With LAK ΔSCF on r2SCAN geometries, we obtain for an O atom (neighbours Ga at 1.85 Å (which has 4 O), Zn at 2.06 Å (4 O), Zn at 2.13 Å (4 O), In at 2.17 Å (6 O); 2.68 Å from the defect) at an O vacancy with one H 2.2 Å away (charge -1; as H on metal; the missing O was bonded to 1 Ga and 2 Zn; the metals nearest to the vacant site are In at 1.6 Å, In at 1.8 Å, Ga at 2.5 Å, Zn at 2.6 Å and Zn at 3.2 Å) in non-crystalline In–Ga–Zn oxide with [In]:[Ga]:[Zn] = 2:1:3 (remark: not checked against measurements; a learned potential made the glass; the structure isn't a minimum in HSE06; metals trap two of the electrons, and in HSE06 such forms are almost never as stable as charge +1; includes a lasting rearrangement of the glass; without the cell's charged background, about 0.2 eV higher per unit of positive charge) a core-level O 1s binding-energy shift (relative to its element's mean in the defect-free film) of 0.35 eV.